DFT results

1. high-temperature germanium disulfide, substitutional W impurity at the Ge site (W_Ge): r²SCAN+rVV10, against HSE06's band edges donor level below the CBM 1.84 eV, acceptor transition level relative to the valence band maximum 2.42 eV, ionization energy of the deepest defect level, measured from the nearer band edge 1.63 eV
2. KSi2P3 (C2/c), Sb on Si's site: r²SCAN, against HSE06's band edges donor level below the CBM 0.27 eV, ionization energy of the deepest defect level, measured from the nearer band edge 0.27 eV
3. Bi7Ta3O18 (#1), Zn in an interstitial position (Zn_i): r²SCAN, against HSE06's band edges donor level below the CBM 0.87 eV, ionization energy of the deepest defect level, measured from the nearer band edge 0.87 eV
4. AgHg2BS4 (#31), substitutional Ge impurity at the S site (Ge_S): r²SCAN, against HSE06's band edges donor level below the CBM 0.73 eV, acceptor transition level relative to the valence band maximum 1.32 eV, ionization energy of the deepest defect level, measured from the nearer band edge 0.73 eV
5. scandium(III) selenide (#70), Sn in an interstitial position (Sn_i): a hydrogen-like model (on r²SCAN's band mass) (remark: a hydrogen-like estimate) donor level below the CBM 0.02 eV, ionization energy of the deepest defect level, measured from the nearer band edge 0.06 eV
6. olivine-type Mg2GeS4, substitutional P impurity at the S site (P_S): r²SCAN, against HSE06's band edges donor level below the CBM 2.01 eV, acceptor transition level relative to the valence band maximum 1.82 eV, ionization energy of the deepest defect level, measured from the nearer band edge 1.68 eV
7. α-zinc pyrovanadate (#15), substitutional Si impurity at the vanadium site (Si_V): r²SCAN, against HSE06's band edges donor level below the CBM 3.47 eV
8. LiNbO3-type ZnTiO3 (R3c), Sb on Ti's site: r²SCAN, against HSE06's band edges donor level below the CBM 0.89 eV, acceptor transition level relative to the valence band maximum 3.68 eV, ionization energy of the deepest defect level, measured from the nearer band edge 0.89 eV
9. In5SnSb3Te (#1), Cd in an interstitial position (Cd_i): a hydrogen-like model (on r²SCAN+rVV10's band mass) (remark: a hydrogen-like estimate) donor level below the CBM 0.00 eV, ionization energy of the deepest defect level, measured from the nearer band edge 0.01 eV
10. Mg2TeSe (R3m), Bi on Se's site: r²SCAN+rVV10, against HSE06's band edges donor level below the CBM 2.12 eV, acceptor transition level relative to the valence band maximum 1.40 eV, ionization energy of the deepest defect level, measured from the nearer band edge 1.23 eV, peak emission energy Eem of the defect 0.97 eV, classical capture barrier height in the configuration coordinate diagram 0.56 eV
11. scheelite scandium vanadate, substitutional Cu impurity at the Sc site (Cu_Sc): r²SCAN, against HSE06's band edges donor level below the CBM 2.97 eV, acceptor transition level relative to the valence band maximum 1.39 eV, ionization energy of the deepest defect level, measured from the nearer band edge 1.47 eV
12. zinc-blende cadmium selenide, Pd in an interstitial position (Pd_i): r²SCAN, against HSE06's band edges donor level below the CBM 0.82 eV, ionization energy of the deepest defect level, measured from the nearer band edge 0.67 eV